When MgPb in C2/m is calculated with PBE+D3, the density of states within about 0.2 eV of the Fermi level is 0.429 states/eV per atom and the mean Fermi velocity is 9.379 10⁵ m/s.
When MgAg6 in I4/mmm (+0.5% uniaxial strain along [100]) is calculated with PBEsol, the volume is 16.9 Å³ per atom.
When rock-salt HgTe is calculated with PBE+D3(BJ), the density of states within about 0.2 eV of the Fermi level is 0.599 states/eV per atom and the mean Fermi velocity is 7.748 10⁵ m/s.
We ran PBEsol on Au4PbBi in F-43m (+0.8% biaxial strain in the (001) plane) and found that its density of states within about 0.2 eV of the Fermi level is 0.366 states/eV per atom.
When In3P2As in P63mc is calculated with LDA, the bulk modulus is 67 GPa.
When TiNbAl6 in Cmmm (-1% uniaxial strain along [100]) is calculated with PBE (remark: without LO-TO splitting), the highest zone-center phonon frequency is 388 cm⁻¹.
We ran PBEsol on NaSn2As2 in R-3m (+0.5% biaxial strain in the (0001) plane) and found that its strain normal to the (0001) plane is -0.369 %.
When hexagonal ReB2 in P63/mmc (+2% uniaxial strain along [1-100]) is calculated with PBEsol, the mean transverse strain is -0.331 %.